{"formula": "orthorhombic Si4 Ti1 V1", "sg": "Amm2", "case": "(010) facet, 3.5 Å thick", "xc": "DFT-PBEsol", "surface formation energy [J/m^2]": 2.30}